Computed values

When tetragonal AgZn₂BO₄ in I4̄2m is calculated with an optimally tuned hybrid (PBE-based), the tuned share of exact exchange at short range is 25.9 % and the spread of the Wannier function that it's tuned on is 0.96 Å².

When Cu2InGaTe4 in I-4 is calculated with an optimally tuned hybrid (PBE-based), the tuned share of exact exchange at short range is 28.1 % and the spread of the Wannier function that it's tuned on is 8.93 Å².

We ran an optimally tuned hybrid (PBE-based) on orthorhombic Bi₂SiO₅ in Cmc2₁ and found that its tuned share of exact exchange at short range is 28.7 % and its spread of the Wannier function that it's tuned on is 1.03 Å².

When hexagonal KZnP (potassium zinc phosphide) in P6₃/mmc is calculated with an optimally tuned hybrid (PBE-based), the tuned share of exact exchange at short range is 23.8 % and the spread of the Wannier function that it's tuned on is 3.56 Å².

When orthorhombic BaCaGa₄O₈ (barium calcium gallium oxide) in Imm2 is calculated with an optimally tuned hybrid (PBE-based), the tuned share of exact exchange at short range is 28.2 % and the spread of the Wannier function that it's tuned on is 1.13 Å².

We ran an optimally tuned hybrid (PBE-based) on triclinic Cu₂InAlSeS₃ in P1 and found that its tuned share of exact exchange at short range is 25.5 % and its spread of the Wannier function that it's tuned on is 4.33 Å².

When triclinic RbSnTe₃ (rubidium tin telluride) in P1̄ is calculated with an optimally tuned hybrid (PBE-based), the tuned share of exact exchange at short range is 27.3 % and the spread of the Wannier function that it's tuned on is 3.77 Å².

We ran an optimally tuned hybrid (PBE-based) on γ-CuBr in F-43m and found that its tuned share of exact exchange at short range is 31.2 % and its spread of the Wannier function that it's tuned on is 1.67 Å².